HSE06@PBE predicts that an ultrathin sheet of GaTe has an electron affinity of 3.46 eV.
PBE+D3(BJ) predicts that an ultrathin sheet of NbS2 [P63/mmc] (1 ML) has an energy of formation of -1.07 eV per atom.
PBEsol gives CoNi3Si8 [Pmmm] a lattice constant a of 3.793 Å, a lattice constant b of 5.340 Å and a lattice constant c of 7.583 Å.
LDA predicts that a film, in (110) orientation, of CoNiAl2 (≈10-Å-thick layer) has a net moment of 0.01 μB per atom.
PBE+D3 predicts that a (111)-oriented L12 Au3Cu surface (film 9.2 angstroms in thickness) (remark: doubtful: the k-mesh, or the interpolation on it, may be too coarse) has a density of states within about 0.2 eV of the Fermi level of 0.235 states/eV per atom.
PBEsol predicts that a (100)-oriented Ni2GaAs surface [Pmn21] (film 6.9 angstroms in thickness) has a density of states within about 0.2 eV of the Fermi level of 0.547 states/eV per atom.
HSE06 gives a (11-20)-oriented In3As2Sb surface [P3m1] (film 8.8 angstroms in thickness) an electron affinity of 3.77 eV.
PBE+D3(BJ) gives an ultrathin sheet of ordered GaTe0.5Se0.5 [P-3m1] (1 ML) (remark: doubtful) an electron affinity of 4.17 eV.
PET-OMat-S (machine-learned potential) gives a neutral vacant Ga site (site 1 of 3) in InGa3AlP5 [R3m] (40-site supercell, all Δμ = 0 relative to the elemental phases) a defect formation energy of 4.03 eV.
r2SCAN gives the (110) surface of Hf4TiN5 [I4/mmm] (8.9 Å film) a work function of 2.04 eV.
PBEsol predicts that a (001)-oriented BaNi2As2 surface [C2/m] (film 4.0 angstroms in thickness) (remark: doubtful) has a work function of 4.20 eV.
PBEsol gives a (10-10) film of AlAs (about 14 Å thick) an electron affinity of 3.96 eV.
PBEsol predicts that a neutral vacant Co site in L12 TaCo3 [Pm-3m] (simulation box of 32 atoms) has a density of states within about 0.4 eV of the Fermi level of 1.099 states/eV per atom.
Stillinger-Weber (force field) predicts that Hg4Zn6Te5SSe4 [Pm] has a volume of 27.0 Å³ per atom.
PBE gives substitutional Ni in fcc Ru (on 1 of 27 sublattice sites) a lattice constant a of 3.800 Å, a mean distance from the doped site to its 12 nearest neighbours of 2.695 Å and a change in volume per atom of -0.639 %.
PBEsol predicts that the (10-10) surface of ZnAl2 [P-3m1] (9.7 Å film) has a density of states within about 0.2 eV of the Fermi level of 0.370 states/eV per atom.
PBEsol gives an ultrathin sheet of SbVTe3Se (remark: doubtful) a work function of 5.00 eV.
LDA gives a neutral N vacancy (next to 1 Ga and 3 In) in InGaN2 [P3m1] (36-atom cell, from the pure elements) (remark: doubtful: it includes the strain energy of another functional's geometry) a defect formation energy of 2.02 eV.
SevenNet-0 (machine-learned potential) predicts that a (10-10)-oriented K2TiF6 surface [P-3m1] (film 4.9 angstroms in thickness) has a surface energy of 0.23 J/m².
PBEsol predicts that a (001)-oriented orthorhombic CaCl2 surface [Pnnm] (film 4.1 angstroms in thickness) has a surface energy of 0.28 J/m².
optB88-vdW predicts that a (010)-oriented ordered Ga0.2Al0.8As surface [Cm] (film 8.0 angstroms in thickness) has an ionization potential of 5.49 eV.
RPBE+D3(BJ) gives a (110)-oriented ZnTe surface (film 6.6 angstroms in thickness) a theoretical smallest direct gap of 1.891 eV. Measurements on bulk ZnTe (sphalerite, F-43m) find a band gap of 2.2 eV.
PBE gives ordered Zr0.5Ti0.5S2 [Pmmn] (remark: doubtful) a lattice constant c of 17.32 Å.
r2SCAN gives a (001)-oriented MoPt2-type VNi2 surface (film 7.5 angstroms in thickness) a density of states within about 0.2 eV of the Fermi level of 1.365 states/eV per atom.